First-principles data

InAlN2 (P3m1) by PBEsol -> unit-cell parameter a 3.312 Å, length of lattice vector c 10.84 Å, density ρ 5.477 g/cc, mean nearest-neighbour (NN) spacing 1.971 Å, minimum distance from N to its nearest neighbors 1.873 Å, d_max from N to its first coordination shell 2.183 Å
Fe3Co2Pt (P2/m), +0.75% biaxial strain in the (001) plane by PBE -> unit-cell parameter a 2.608 Å, unit-cell parameter b 3.861 Å, length of lattice vector c 7.516 Å, density ρ 10.66 g/cc, mean nearest-neighbour (NN) spacing 2.454 Å, minimum distance from Pt to its nearest neighbors 2.608 Å